Calculated properties

| crystal | system | theory | remark | O K-edge XAS onset shift vs. the same atom in the defect-free structure [eV] | O K-edge XAS centroid shift vs. the same atom in the defect-free structure [eV] |
|---|---|---|---|---|---|
| amorphous multicomponent oxide with In, Ga and Zn cations in a mole ratio of 3:2:1 | O atom (neighbours Ga at 1.89 Å (which has 3 O), Zn at 1.93 Å (4 O), In at 2.11 Å (5 O); 3.18 Å from the defect) at an O vacancy (charge 0; the missing O was bonded to 2 In, 1 Ga and 1 Zn; nearest metals Zn at 1.7 Å, Ga at 1.7 Å, In at 2.6 Å, In at 3.0 Å and In at 3.7 Å) | LAK with a full core hole on r2SCAN geometries | such values missed their lab check; a learned potential made the glass | -0.47 | 0.09 |
| low-density non-crystalline InGaZnO₄ (mass density 5.24 g/cm³) | O atom (of a hydroxyl; neighbours Ga at 1.93 Å (which has 4 O), In at 2.36 Å (6 O), Zn at 2.44 Å (5 O); H at 0.967 Å; 0.97 Å from the defect) at interstitial H (charge +1; as a hydroxyl; nearest metals Ga at 2.5 Å, Zn at 2.7 Å, In at 2.9 Å, Ga at 3.0 Å and In at 3.0 Å) | r2SCAN with half a core hole | such values missed their lab check; a learned potential made the glass | 2.29 | 1.17 |
| amorphous oxide of In and Zn in the atomic ratio 1:3 | O atom (neighbours Zn at 2.01 Å (which has 4 O), Zn at 2.02 Å (4 O), In at 2.17 Å (5 O), In at 2.36 Å (5 O); 2.58 Å from the defect) at an O vacancy (charge +2; the missing O was bonded to 2 In and 2 Zn; nearest metals In at 2.4 Å, In at 2.5 Å, Zn at 2.5 Å, Zn at 2.9 Å and Zn at 2.9 Å) | r2SCAN with half a core hole | such values missed their lab check; a learned potential made the glass | -0.32 | -0.28 |
| amorphous multicomponent oxide with In, Ga and Zn cations in a mole ratio of 1:4:1 | O atom (neighbours Ga at 1.81 Å (which has 4 O), Zn at 1.88 Å (4 O), Zn at 2.05 Å (4 O); 2.63 Å from the defect) at an O vacancy (charge +2; the missing O was bonded to 2 In and 1 Ga; nearest metals In at 2.3 Å, Ga at 2.7 Å, In at 2.8 Å, Ga at 3.1 Å and Ga at 3.3 Å) | r2SCAN with a full core hole | such values missed their lab check; a learned potential made the glass | -0.45 | 0.13 |
| amorphous oxide of In and Ga in the atomic ratio 1:2 | O atom (neighbours Ga at 1.83 Å (which has 4 O), Ga at 1.86 Å (4 O), Ga at 1.94 Å (3 O); 3.0 Å from the defect) at an O vacancy (charge 0; the missing O was bonded to 1 In and 2 Ga; nearest metals Ga at 1.6 Å, Ga at 1.7 Å, In at 2.2 Å, In at 3.3 Å and Ga at 3.5 Å) | r2SCAN with a full core hole | such values missed their lab check; a learned potential made the glass | -0.51 | -0.04 |
| amorphous oxide of In and Zn in the atomic ratio 5:1 | O atom (neighbours In at 2.10 Å (which has 5 O), In at 2.11 Å (6 O), In at 2.14 Å (5 O), In at 2.34 Å (6 O); 2.11 Å from the defect) at an O vacancy (charge +2; the missing O was bonded to 4 In; nearest metals In at 2.1 Å, In at 2.4 Å, In at 2.6 Å, In at 3.1 Å and In at 3.1 Å) | r2SCAN with a full core hole | such values missed their lab check; a learned potential made the glass | 0.33 | 0.03 |
| amorphous oxide of In and Ga in the atomic ratio 1:1 | O atom (neighbours In at 2.22 Å (which has 5 O), In at 2.24 Å (5 O), Ga at 2.24 Å (5 O), In at 2.30 Å (5 O); 2.42 Å from the defect) at an O vacancy (charge +2; the missing O was bonded to 2 In and 1 Ga; nearest metals In at 1.9 Å, In at 2.3 Å, Ga at 2.6 Å, Ga at 3.1 Å and In at 3.2 Å) | LAK with a full core hole on r2SCAN geometries | such values missed their lab check; a learned potential made the glass | -0.10 | -0.19 |
| amorphous oxide of In and Ga in the atomic ratio 1:5 | O atom (of a hydroxyl; neighbours Ga at 1.88 Å (which has 5 O), Ga at 1.88 Å (4 O); H at 0.971 Å; 0.97 Å from the defect) at interstitial H (charge +1; as a hydroxyl; nearest metals Ga at 2.4 Å, Ga at 2.5 Å, Ga at 2.7 Å, Ga at 2.7 Å and In at 3.5 Å) | r2SCAN with a full core hole | such values missed their lab check; a learned potential made the glass; includes a lasting rearrangement of the glass | 2.74 | 1.09 |